First-principles data

r2SCAN run on lutetium niobate (LuNbO4) (C2/m), (0 0 1) slab, 13.5 Å thick finished: calculated smallest direct gap = 3.961 eV
r2SCAN run on Cd4SnSe5 (I4/mmm), (0 0 1) slab, 14.2 Å thick (remark: doubtful) finished: work function = 4.35 eV
HISS+SOC run on TiIrZnGa (F-43m), (1 1 0) slab, 8.6 Å thick finished: calculated band gap = 0.00 eV
r2SCAN run on ordered Cd0.5Zn0.5Te (Pmc21), (1 1 0) slab, 7.7 Å thick finished: surface energy = 0.24 J/m²
HSE06 run on CaRh2B2 (Fddd), (0 1 0) slab, 4.6 Å thick (remark: doubtful: it includes the strain energy of another functional's geometry) finished: surface energy = 1.75 J/m²
r2SCAN run on CuZrP2 (P4/nmm), Co substituting for Cu, 1 in 8 finished: substitution energy = -0.34 eV
SevenNet-l3i5 (machine-learned potential) run on In2AlBSb4 (P1), neutral In vacancy (site 1 of 2), 32-atom cell, from the pure elements finished: defect formation energy = 0.52 eV
HSE06 run on LiSrHTa2O7 (Ama2), Ru incorporated on the Ta sublattice (6-fold site), dopant: Ru, 12.5% (remark: doubtful: differences from other cells or methods may come from unequal k-meshes, smearings or other settings) finished: largest spin moment on one atom = 1.746 μB
SevenNet-l3i5+D3(BJ) (machine-learned potential) run on MgSn3Zn2O6 (Cm), neutral Mg antisite on the Zn site (site 1 of 2), supercell size: 24 atoms, reference: pure elements finished: defect formation energy = -2.39 eV
r2SCAN+SOC run on SnSi5C6 (P-4m2), Sb incorporated on the Sn sublattice, on 1 of 4 sublattice sites finished: substitution energy = 1.64 eV
r2SCAN+rVV10 run on Zr4NiPtGe2Si2 (Cm) finished: energy of formation = -1.00 eV per atom
r2SCAN run on AlB4P3As2 (R3m) finished: lattice constant a = 3.396 Å, lattice constant c = 42.39 Å
r2SCAN run on Y2Co2Zn (Immm), (1 0 0) slab, 4.0 Å thick finished: surface energy = 1.33 J/m²
vdW-DF2 run on YCuSTe (R-3m) (remark: doubtful: it includes the strain energy of another functional's geometry) finished: energy of formation = -1.17 eV per atom
HSE06 run on Ag2HgGeSe4 (I-42m), (1 0 0) slab, 14.7 Å thick finished: calculated band gap = 1.13 eV
r2SCAN run on Au2Ag7 (P-62m), (10-10) slab, 6.9 Å thick finished: calculated band gap = 0.00 eV
HSE06 run on Ca6NiSb2 (P-62m) (remark: doubtful: it includes the strain energy of another functional's geometry) finished: energy of formation = -0.62 eV per atom
r2SCAN run on Ca2Pt3Cu (R-3m), neutral Ca vacancy, supercell size: 24 atoms, reference: pure elements finished: defect formation energy = 2.15 eV
r2SCAN run on Zr4Mo4CN7 (Pm), neutral Mo vacancy (site 1 of 4), 32-atom cell, from the pure elements finished: defect formation energy = 0.11 eV
DD-PBE0 run on Ga7AlAs8 (P3m1), Fe substituting for Ga (site 2 of 7), 1 in 21 (remark: doubtful: the moment doesn't fit the electron count, so bands are partly filled on this k-mesh) finished: calculated widest gap near the Fermi level = 0.216 eV, calculated gap between filled and empty levels = 0.000 eV, net spin moment of the cell = 3.541 μB, largest spin moment on one atom = 3.195 μB
PBEsol run on LaMnSiN (P4/nmm), neutral Si vacancy, supercell size: 32 atoms, reference: pure elements finished: defect formation energy = 4.02 eV
r2SCAN run on Hf5Ru4Zn (P4/mmm), neutral Hf vacancy (site 1 of 3), supercell of 40 atoms finished: mean outward shift of the defect site's first shell of neighbours = 0.030 Å, largest shift of a host atom = 0.188 Å
HISS run on MgCdZn2Se4 (Cm), (0 1 0) slab, 4.1 Å thick finished: calculated band gap = 3.72 eV
HSE06 run on GaAlBAs3 (Imm2), (100) surface, 11.3 Å film finished: calculated band gap = 0.53 eV